When the gas-phase reaction WO2Cl2 → WOCl2 + O is calculated with r²SCAN-D4//PBE0-D3(BJ) (remark: not checked against measurements; a ground state's spin is unsure), the reaction enthalpy at 298 K is 701.5 kJ mol⁻¹.
When Co_6 on α-cristobalite SiO$_2$(101) with 4.9 F/nm² (most stable configuration found, no reaction with the surface) is calculated with DFT (PBEsol) (remark: the same calculation in r2SCAN+rVV10 missed its lab check; rests on an intact structure that is metastable against reacting with the surface; a cluster changed between flat and heaped in this method), the E_(N−1) + E$_1$ − E$_N$ (adsorbed clusters and isolated adatom) is 4.75 eV, the dissociation energy into adsorbed 4-atom and 2-atom clusters is 4.87 eV and the dissociation energy into adsorbed 3-atom and 3-atom clusters is 5.22 eV.
When a Ga atom (bonded to 4 O; 3.40 Å from the defect) at interstitial H (charge -1; as H on metal; nearest metals In at 1.8 Å, In at 2.0 Å, In at 3.3 Å, Zn at 3.4 Å and Ga at 3.4 Å) in InGaZnO$_4$ (amorphous, low density, 5.53 g/cm³) is calculated with DFT (r2SCAN) (remark: such values missed their lab check; a learned potential made the glass; usually not the lowest form at this charge), the C_Q(⁷¹Ga) is -23.6 MHz and the quadrupolar asymmetry parameter η$_Q$ is 0.87.
When the gas-phase conversion of HfCl$_4$ to Hf(CH$_3$O)Cl$_3$ via protonolysis by CH$_3$OH with release of HCl is calculated with CCSD(T)//ωB97X-D3(BJ) (remark: the same calculation in ωB97M-V missed its lab check on activation energies; its basis overbinds saddles with such heavy atoms, so the barrier is probably too low), the ΔH‡(298 K) relative to separated reactants on the singlet surface is -4.9 kJ mol⁻¹.
We ran rev-vdW-DF2 on atomic O adsorbed on Mo(110) precovered with 1.7 (CH3)3CN per nm² (1.75 nm² cell) (remark: this method missed its lab check on clean surfaces) and found that its formation energy with H$_2$O(g) and H$_2$(g) as reference states is -1.90 eV.
We ran HSE06-D3(BJ)//r²SCAN+rVV10 on the reaction O-H* + HfCp2Me2 → O-Hf(C5H5)2Me* + CH4 (HfCp2Me2 = bis(cyclopentadienyl)dimethylhafnium) on (0001) surface of β-Si$_3$N$_4$ with 6.0 OH and 6.0 NH groups per square nanometre (supercell area of 1.50 nm²) (remark: not checked against measurements; the slab has a lower form) and found that its ΔE$_{rxn}$ (separated reactants → adsorbed products) is -2.72 eV, its overall energy change of reaction from isolated reactants to isolated products is -2.53 eV and its desorption energy E$_{des}$ of the gas-phase product is 0.19 eV.
When the reaction AlClI3* → AlClI2* + I* on Al-terminated Al3Ta(110) is calculated with harmonic transition-state theory on rev-vdW-DF2 (remark: this method missed its lab check on barriers; a bond is so stretched that an adsorbate may be little more than its pieces), the lg(k$_{fwd}$/s⁻¹) at 200 °C is 11.9, the lg(k$_{fwd}$/s⁻¹) at 300 °C is 11.9 and the lg(k$_{fwd}$/s⁻¹) at 400 °C is 12.0.
We ran LAK on r²SCAN geometries on a Ga atom (bonded to 4 O; to 5 O without the defect; 3.78 Å from the defect) at an O vacancy holding two H (charge 0; as two H on metals; the missing O was bonded to 2 Ga and 1 Zn; nearest metals Ga at 1.8 Å, Zn at 2.0 Å, Zn at 2.5 Å, Zn at 2.6 Å and Zn at 3.5 Å) in amorphous Ga-Zn-O with Ga:Zn = 1:2 (remark: such values missed their lab check; a learned potential made the glass; includes a lasting rearrangement of the glass) and found that its C_Q(⁷¹Ga) is 13.2 MHz.
When a Ga atom (bonded to 4 O; 3.54 Å from the defect) at an O vacancy holding one H (charge +1; as H on metal; the missing O was bonded to 2 In, 1 Ga and 1 Zn; nearest metals In at 2.1 Å, In at 2.3 Å, Ga at 2.3 Å, Zn at 3.0 Å and Zn at 3.4 Å) in amorphous In-Ga-Zn-O (In:Ga:Zn = 2:1:3) is calculated with LAK on r²SCAN geometries (remark: such values missed their lab check; a learned potential made the glass; the sign means little, as η is near 1), the C_Q(⁷¹Ga) is 13.8 MHz.
When dissociation of adsorbed SiBr$_2$Cl$_2$ into SiBr$_2$Cl* and Cl* on Si-terminated Mo$_5$Si$_3$(110) is calculated with harmonic transition-state theory on optB88-vdW//rev-vdW-DF2 (remark: the same calculation in rev-vdW-DF2 missed its lab check on barriers), the lg(k$_{fwd}$/s⁻¹) at 200 °C is 7.1, the lg(k$_{fwd}$/s⁻¹) at 300 °C is 8.0, the lg(k$_{fwd}$/s⁻¹) at 400 °C is 8.7, the log10 of the site-normalized backward rate constant in s⁻¹ at unit coverages, 300 °C is -5.6 and the log10 γ at 300 °C, γ = reaction probability per gas-surface collision is -4.1.
We ran r²SCAN+rVV10 on a 3-atom Ir cluster on Ta(110) (lowest flat-lying form) and found that its closest Ir···Ir contact within the cluster is 2.85 Å, its nearest-neighbor distance to a surface Ta atom is 2.46 Å, its total Bader charge of the cluster is -3.13 e, its Hirshfeld-partitioned net spin moment on the supported cluster is 0.0 Bohr magnetons and its metal–support adhesion energy of the whole cluster, with the free cluster held in its adsorbed shape (positive if bound) is 20.23 eV.
We ran rev-vdW-DF2 on SiH2(NEt2)2 adsorbed on bare CoSi2(111), ending in a Si-Co-Si trilayer (coverage 0.91 per nm², intact) (remark: partly dissociated, with a bond stretched by over 18%; at best metastable, as a reacted form is lower in r2SCAN+rVV10) and found that its shortest interfacial Si-Co bond, adsorbate Si to substrate Co is 2.34 Å.
We ran scalar-relativistic r²SCAN on the Pb–Bi pair (neutral atoms, isolated) (lowest potential curve found, separated-atom asymptote set to zero) (remark: not checked against measurements; lacks spin-orbit coupling, which matters here) and found that its pair interaction energy at an interatomic distance of 2 Å is 4.717 eV, its pair interaction energy at an interatomic distance of 2.2 Å is 0.558 eV, its pair interaction energy at an interatomic distance of 2.4 Å is -1.135 eV and its pair interaction energy at an interatomic distance of 2.6 Å is -1.839 eV.
We ran B2GP-PLYP-D3(BJ)//ωB97X-D3(BJ) on the gas-phase dissociative ionization e⁻ + SiMe2(NiPr2) → SiMe(NiPr2) + CH3⁺ + 2 e⁻ (remark: not checked against measurements) and found that its thermochemical reaction threshold ΔE(0 K) is 11.79 eV.
We ran DFT (r2SCAN) on a Ga atom (bonded to 5 O; 3.63 Å from the defect) at an O vacancy holding one H (charge -1; as H on metal; the missing O was bonded to 1 In, 1 Ga and 1 Zn; nearest metals Zn at 1.5 Å, Ga at 1.6 Å, In at 2.4 Å, Ga at 3.1 Å and Zn at 3.3 Å) in amorphous In-Ga-Zn-O (In:Ga:Zn = 1:3:2) (remark: not checked against measurements; a learned potential made the glass; the structure isn't a minimum in HSE06; metals trap two of the electrons, and in HSE06 such forms are almost never as stable as charge +1; without the cell's charged background, about 0.2 eV higher per unit of positive charge; with the core hole its sign may differ) and found that its ΔE$_B$(Ga 1s, initial state) with respect to the pristine-film Ga average is 0.00 eV and its Ga 1s binding energy shift in the initial-state approximation, relative to the same atom without the defect is 0.04 eV.
We ran DFT (r2SCAN) on an O atom (bonded to 1 In and 3 Zn; 3.72 Å from the defect) at interstitial H (charge +1; as a hydroxyl; nearest metals Zn at 2.5 Å, Zn at 2.5 Å, Zn at 2.6 Å, Zn at 2.6 Å and Zn at 2.6 Å) in amorphous In-Zn-O with In:Zn = 1:3 (remark: not checked against measurements; a learned potential made the glass; includes a lasting rearrangement of the glass; without the cell's charged background, about 0.2 eV higher per unit of positive charge; with the core hole its sign may differ) and found that its ΔE$_B$(O 1s, initial state) with respect to the pristine-film O average is 0.19 eV and its O 1s binding energy shift in the initial-state approximation, relative to the same atom without the defect is 0.09 eV.